First-principles data

ordered TiGe0.5Si0.5 (space group P2_1/m) was studied in DFT (r2SCAN), where its average on-site force constant of Ti equals 175 N/m, its average on-site force constant of Ge equals 180 N/m and its average on-site force constant of Si equals 207 N/m. Within DFT (r2SCAN), Mg15Si (space group P-6m2) is found to have an average on-site force constant of Mg of 53 N/m and an average on-site force constant of Si of 25 N/m.